Formula	Space group	Case	Theory	Result
Sn3Y5LaN2	Imm2	-	r2SCAN meta-GGA	electronic density of states near the Fermi level (within about 0.4 eV) 0.162 states/eV per atom; formation energy referenced to the I4/mmm phases of La6Sn3N2 and Y6Sn3N2 34.30 meV per atom
Zr3Hf2InN4	C2/m	-	DFT (PBEsol)	electronic density of states near the Fermi level (within about 0.4 eV) 0.511 states/eV per atom; formation energy referenced to the C2/m phases of InHf5N4 and InZr5N4 -6.042 meV per atom
CuCa2O3	Immm	magnesium on the copper site (MgCu), 1 in 5	HSE06 hybrid DFT	electronic density of states near the Fermi level (within about 0.4 eV) 0.062 states/eV per atom
In2CuPt9	P4/mmm	-	r²SCAN+SOC	electronic density of states near the Fermi level (within about 0.4 eV) 0.790 states/eV per atom
Cu7Pt2Co3	P2/m	-	HSE06 hybrid DFT	electronic density of states near the Fermi level (within about 0.4 eV) 0.282 states/eV per atom; spin polarization P close to the Fermi level -19.94 %; maximum atom-resolved spin moment 2.198 Bohr magnetons
Ga2Al2N3P	R3m	neutral N vacancy (site 3 of 3), 32-atom cell	HSEsol	electronic density of states near the Fermi level (within about 0.4 eV) 0.130 states/eV per atom
Sn3Ir2Ti3	P-62m	niobium on the titanium site (NbTi), 1 in 9	rev-vdW-DF2	electronic density of states near the Fermi level (within about 0.4 eV) 0.715 states/eV per atom
orthorhombic Al6Mn	-	silver on the manganese site (AgMn), 1 in 6	DFT (PBEsol)	electronic density of states near the Fermi level (within about 0.4 eV) 0.334 states/eV per atom